First-principles data

cadmium dichloride, sheet, two layers, turned 180°, Cl over Cl / PBE+D3(BJ) / calculated Eg^dir: 3.818 eV
indium(II) sulfide, sheet / HSE06@PBE / calculated Eg^dir: 2.755 eV